DFT results

Compound	Space group	Method	Result
ZnInAlTeSe$_3$	P1	r2SCAN+rVV10	electron density of states mass 0.19 m_e; effective density of conduction states at 300 K 2e+18 per cm³; distance to the next conduction band 0.79 eV; hole mass 0.48 m_e; hole density of states mass 1.0 m_e; effective density of valence states at 300 K 2.5e+19 per cm³
YAu2Zn3	C2/m	DFT (r2SCAN)	states at the Fermi level 0.37 per eV per atom
Ca6N3IF2	P-3m1	DFT (r2SCAN)	energy above hull 28 meV/atom; cohesive energy 4.43 eV/atom; density 3.50 g/cm³; formation energy with spin-orbit coupling -1.939 eV/atom
NaVI$_4$	P-1	r2SCAN+U+rVV10 shifted to the HSE06 gap	refractive index at 589 nm (at 24° from a) 1.98; refractive index at 589 nm (at 33° from b) 2.15; refractive index at 589 nm (at 28° from c) 2.35